When Al3GaS4I4 [No. 8] is calculated with r2SCAN+D3(BJ), the volume is 29.7 Å³/atom.
We ran PET-OMat-S (machine-learned potential) on Ge_In (next to 2 As and 2 P) in In5GaP4As2 [No. 115] (sublattice concentration 1/10) and found that its substitution energy is 0.74 eV.
We ran DFT-LDA on Ti3VAl2C2 [No. 164] and found that its density of states within about 0.4 eV of the Fermi level is 0.466 states/eV per atom.
We ran r²SCAN on a neutral Li interstitial in MgCdHg2Se4 [P3m1] (32-atom cell) and found that its computed widest gap near the Fermi level is 0.295 eV and its computed gap between filled and empty levels is 0.000 eV.
When RhZn2Ga [P63/mmc] is calculated with HSE (remark: doubtful: it includes the strain energy of another functional's geometry), the formation energy is -0.46 eV/atom.
When the Ir3Co2 (10-11) surface [No. 166] (4.6 Å thick film) is calculated with PBEsol+DMFT, the largest lasting moment of a d shell in the paramagnet is 1.285 μB, the largest instantaneous moment of a d shell is 1.811 μB and the mass enhancement of the quasiparticles is 2.171.
We ran r²SCAN on the (100) surface of Pd2CuIn [I4/mmm] (4.1 Å film) and found that its mean distance to the nearest neighbour is 2.640 Å, its distance between the film's outermost nuclei is 2.435 Å and its shortest distance between two atoms is 2.593 Å.
We ran MACE-MPA-0 (machine-learned potential) on BaSr2Te2S [No. 15] and found that its transverse speed of sound in a polycrystal is 2.224 km/s and its elastic Debye temperature is 220.8 K.
When S_Se (6-fold site) in YSc6Se8 [No. 139] (sublattice concentration 1/16) is calculated with r²SCAN, the lattice constant a is 7.719 Å, the lattice constant c is 10.91 Å, the mean distance from the doped site to its 6 nearest neighbours is 2.558 Å and the change in volume per atom is -0.630 %.
When SrZn2Al5 [No. 71] is calculated with MACE-MPA-0 (machine-learned potential), the volume is 19.2 Å³/atom.
We ran r²SCAN on AgInGeO4 [No. 82] and found that its volume is 16.4 Å³/atom.
When the Mg2ZrRh (110) surface [No. 99] (9.2 Å thick film) is calculated with HSE (remark: doubtful: it includes the strain energy of another functional's geometry), the surface energy is 1.22 J/m2.
When Pt3Cu4 [R3m] is calculated with HSE, the density of states within about 0.2 eV of the Fermi level is 0.323 states/eV per atom.
When Zn_Fe (site 2 of 5) in Fe5Co [No. 164] (with 10% zinc) is calculated with r²SCAN, the spin polarisation near the Fermi level is -71.28 %, the net spin moment of the cell is 28.07 μB and the largest spin moment on one atom is 2.840 μB.
We ran HSE on the (110) surface of Pb3Sn2SeTe4 [I4/mmm] (12.6 Å film) and found that its electron affinity is 3.50 eV.
We ran PET-OMat-S (machine-learned potential) on the GaAl4N5 (110) surface [No. 87] (13.7 Å thick film) and found that its surface energy is 2.03 J/m2.
When Bi substituting for Ti in B11 TiAu [P4/nmm] (1 in 16) is calculated with r²SCAN, the lattice constant a is 3.343 Å, the lattice constant c is 6.131 Å, the mean distance from the doped site to its 14 nearest neighbours is 3.065 Å and the change in volume per atom is 1.803 %.
We ran DFT-LDA on the (001) surface of scheelite-type ScVO4 [I41/a] (5.3 Å film) and found that its ionization energy is 8.19 eV.
We ran HSE on the (100) surface of YAgSe2 [P-421m] (16.6 Å film) and found that its computed smallest direct gap is 2.090 eV.
When MgPd2Ag6 [No. 12] is calculated with r2SCAN-L (remark: doubtful: it includes the strain energy of another functional's geometry), the formation energy is -0.15 eV/atom.
We ran GGA-PBEsol on Cs2K2Mg4Sb3As [No. 107] and found that its bulk modulus is 20 GPa.
When Ni substituting for Cu in CaCu2O3 [Pmmn] (1 in 16) is calculated with r²SCAN, the lattice constant a is 4.057 Å, the lattice constant b is 10.16 Å, the lattice constant c is 3.555 Å, the mean distance from the doped site to its 4 nearest neighbours is 1.881 Å and the change in volume per atom is 0.041 %.
We ran HSE on N_S in Rb2TaSCl5 [No. 107] (sublattice concentration 1/4) and found that its substitution energy is 3.18 eV.
When GaVO4 [No. 12] is calculated with r²SCAN (remark: doubtful), the mean electron effective mass is 1.93 m_e.